Simulation summary

* a-InGaZnO$_4$ model prepared by cooling at 270 K/ps, 24 Zn atoms, pristine structure from quench run 7: r2SCAN (remark: not checked against measurements; a learned potential made the glass) mean initial-state Zn 1s binding-energy shift (of the 15 bonded to 4 O, relative to the mean of all) 0.00 eV, mean initial-state Zn 1s binding-energy shift (of the 7 bonded to 5 O, relative to the mean of all) 0.03 eV